We ran PBEsol on Si: silicon with 1 N and 1 H added, and 3 Si removed, in charge state −2, structure e8b56b and found that its ΔE vs. initial structure is -1.07 eV.